Calculated properties

At the LAK + Landauer transport level, Mo occupying Ru sites at a symmetric tilt boundary in CsCl-type RuAl (Σ = 5, boundary plane (310), tilt axis [001]) (number of solute atoms per unit GB area = 1.18 nm⁻²) (remark: the same calculation in r2SCAN missed its lab check on pure metals' clean boundaries; may not be converged) shows a specific resistance added to the clean boundary's of 0.14 fΩ m², a specific resistance of 2.71 fΩ m², a mean electron reflection probability of 77.9 % and a Landauer conductance per area of 0.2874 ×10¹⁵ S/m².

At the RPBE//r²SCAN+rVV10 level, the etch step *RuF4 + *F → RuF5(g) (the Ru is an adatom, and takes F from the terrace) on Ru(0001) with a terrace F density of 8.9 per nm² (1.01 nm² slab cell) (remark: not checked against measurements; its electronic state is in doubt; the open-shell product is less sure) shows a desorption energy of the gaseous product (from its lowest adsorbed form found) of 1.22 eV.

According to r²SCAN ΔSCF on r²SCAN+rVV10 geometries, an F atom (in F4H2NW; bonded to W; accepting an H bond from N; one of 3 alike) of the adsorbed product of the step N-WF5* + NH3 → N-WF4(NH2)* + HF (earlier: WF6 binds at N-H and loses F as HF) on β-Si3N4(0001) termination carrying 6.0 NH2 + 6.0 NH per nm² (adsorbed at an areal density of 0.67/nm²) (remark: its lab check passed, but had no case like this; the product may have lower forms) has a core-level F 1s binding energy (from the vacuum level of the adsorbate-free surface, calibrated to one measured line) of 688.20 eV.

According to rev-vdW-DF2, the band of the antisymmetric Mo-F stretch of F bonded to Mo (mixed with the bend of OH bonded to two Al; the lower in wavenumber of 2 such; one mode per cell) at the reacting site after the step O-H* + MoF6 → O-MoF5* + HF on OH-terminated α-Al2O3(0001) with 15.3 bridging OH nm⁻² (1.4 nm² per periodic cell) (remark: not checked against measurements; the product may have lower forms; less sure, as it couples to atoms that were held) has an infrared intensity (per cell, field normal to the surface) of 0.0 km/mol.

According to PBEsol on r²SCAN geometries, an extra In atom in amorphous silicon oxycarbide with 9% C and no H (mean over cells' lowest sites) (remark: not checked against measurements; the glass is a bond-switching model; a charge between them is left out, as it didn't stay on the guest; inside a band) has a transition level above valence band (+3/+1) of -0.34 eV.

At the B3LYP-D4/C-PCM with 12 explicit outer waters level, [La(NH2OH)(H2O)7]3+ in water (dodecahedral, singlet, ligand bound by 1 O on N, protonated at amine N; ligand, in any protonation state: hydroxylamine) shows a mean bond length from La to the ligand's O on N of 2.591 Å, a mean bond length from La to water of 2.633 Å, a number of hydrogen bonds donated to the outer waters of 13 and a number of hydrogen bonds accepted from the outer waters of 3.

At the r²SCAN + Kubo-Greenwood on PBEsol geometries level, randomly placed Si atoms on Ti sites in TiSi2 [Cmcm] (12.1 per 100 lattice sites, or 36% of the Ti sites, atoms at rest, averaged over directions) (remark: not checked against measurements; the lattice partly rebuilt itself on relaxing; not fully relaxed) shows a residual resistivity of 147 μΩ cm and a residual resistivity per defect concentration of 12 μΩ cm per % of sites.

According to RPBE//rev-vdW-DF2, the elementary step CH3CH* + * → CH3C* + H* on Mo(111) (remark: not checked against measurements) has a reaction energy (each species adsorbed separately) of -0.39 eV.

According to HSE06 ΔSCF on r²SCAN+rVV10 geometries, a surface Ge atom (bonded to H and 2 Ge, and to Al of the adsorbate; 0.2 Å above the adsorbate-free surface's top heavy atom) beside reacted AlEt3 (split into C4H10Al (on Ge) and C2H5 (on Si)) on Si0.5Ge0.5(100)-(2×1), with one H on each dimer atom (coverage 0.82 per nm²) (remark: its lab check passed, but had no case like this; one random arrangement of the alloy; a 3p hole stands in for the 3d one; other products may be lower) has a core-level Ge 3d5/2 binding energy (from the vacuum level of the adsorbate-free surface, calibrated to one measured line) of 33.57 eV and a core-level Ge 3d5/2 binding-energy shift (relative to the substrate's own line) of -0.12 eV.

According to PBE0-D3(BJ)//ωB97X-D3(BJ), gaseous In(NMe2) (name: (dimethylamido)indium) (remark: not checked against measurements; more diffuse functions might bind the anion more) has an adiabatic electron affinity of 0.23 eV and an anion vertical detachment energy of 0.22 eV.

At the LDA on r²SCAN+rVV10 geometries level, a substitutional W atom occupying the Nb site at the (11-20) wall between 180° domains in R3c LiNbO3 (Y-wall, charge state +1, defect site (0, 0, 0) in rhombohedral coordinates of the non-polar reference structure, 82 Å² wall area per defect) (remark: not checked against measurements; uncorrected for its images' field, which can attract the wall) shows a barrier for the wall to step through the defect (easier direction) of 0.196 eV, a barrier for the wall to step through the defect (harder direction) of 0.196 eV, a highest overall climb for the wall to pass the defect (easier direction) of 0.199 eV and a highest overall climb for the wall to pass the defect (harder direction) of 0.199 eV.

At the optB88-vdW on rev-vdW-DF2 geometries level, an ordered monolayer of the thiol C4H10S (R-SH → RS* + ½ H2, R = butyl) on bare Ta(110) surface (3.72 molecules/nm², 2 per cell) (remark: not checked against measurements; noisy by about 0.05 eV) shows a work function of the uncoated surface of 4.99 eV.

At the DD-r²SCAN level, As substituting for O (As(O)) in bixbyite indium oxide (most favourable atomic arrangement for each defect charge) (remark: not checked against measurements) shows a lowest principal value of the elastic dipole (positive if it expands the crystal) (charge +1, Fermi level at the valence band top) of 11.7 eV, a middle principal value of the elastic dipole (positive if it expands the crystal) (charge +1, Fermi level at the valence band top) of 18.3 eV and a highest principal value of the elastic dipole (positive if it expands the crystal) (charge +1, Fermi level at the valence band top) of 31.1 eV.

At the HSE06 (partly with r²SCAN force constants) + T-matrix and Boltzmann transport level, In substituting for Zn (In(Zn)) in zincite (zinc oxide) (+1 charge state, 1 × 10²⁰ defects per cm³, excluding scattering by free carriers, isotropic average) (remark: the same calculation in r2SCAN missed its lab check on dopants that give free carriers; the defect's scattering is probably a little low) shows a lattice thermal conductivity at 300 K (free paths limited by boundaries to 20 nm) of 9.81 W/(m K), a lattice thermal conductivity at 300 K (free paths limited by boundaries to 100 nm) of 18.5 W/(m K) and a lattice thermal conductivity at 300 K (free paths limited by boundaries to 1000 nm) of 30.1 W/(m K).

At the CCSD(T)//PBE0-D3(BJ) level, the gas-phase reaction TaF5(py) → TaF5 + pyridine (py: pyridine) (remark: not checked against measurements) shows a bond dissociation enthalpy at 298 K of 144.6 kJ/mol.

At the PBEsol ΔSCF on r²SCAN geometries level, C on Si's site next to Sb on Si's site in diamond cubic Si [Fd-3m] (charge -1, atom: Si with 3 Si at 2.32 to 2.34 Å and 1 Sb at 2.56 Å, 2.6 Å from the defect) (remark: such values missed their lab check; one k-point can split like atoms by about 0.3 eV; the frozen core may make Si's shifts 10 to 20% too large) shows a core-level Si 2p binding-energy shift (relative to the perfect crystal) of -0.27 eV.